{"formula": "Pt4Hg2Si (platinum mercury silicide)", "sg": "#123", "xc": "r²SCAN", "net moment [μB/atom]": 0.0}